First-principles data

formula & symmetry & case & theory & result \\
\hline
GaBe₂CuTe₄ & I-4 & - & r2SCAN & magnetic moment per atom 0.0 μ_B/atom \\
BeGeN2 & Pbam & - & r2SCAN & heat of formation -0.8 eV/atom \\
GaTc₂V & Fm-3m & - & r2SCAN+rVV10 & heat of formation -0.3 eV/atom \\
Na2CdTe2 & Ibam & - & r2SCAN+rVV10 & shear modulus μ 9 GPa; Young's modulus of elasticity 24 GPa \\
Pt2BiSb & Pbcm & (100) surface & RPA, on RPBE's structures & adsorption energy ΔE_ads of H at the random-phase approximation (RPA) level -0.10 eV \\
Pt₄Si₇ & R-3m & - & r2SCAN & resistivity–mean free path product 22.0 10⁻¹⁶ Ω m²; minimum ρλ over the transport axes 16.7 10⁻¹⁶ Ω m²; ρ_0λ along the worst transport axis 60.2 10⁻¹⁶ Ω m²; net transport spin polarization along the majority-spin direction 0.00 % \\
AgHgVO4 & Pnma & - & the study of doping limits (r2SCAN, against HSE06's band edges) & p-type doping limit relative to the valence band maximum 1.05 eV; n-type Fermi-level limit below E_C 1.56 eV; lower of the n-type and p-type doping limits 1.05 eV \\
Pt₂Ta & P-3m1 & - & r2SCAN & density 19.48 g/cc; energy of cohesion 6.62 eV/atom; total density of states (TDOS) at E_F 0.884 per eV per atom \\